Calculated properties

Calculations on Hg4MnIn2Te8 (space group I-4m2) (face: (0 0 1)) with r²SCAN+rVV10 yield a surface energy of the lowest termination of (001) of 0.39 J/m².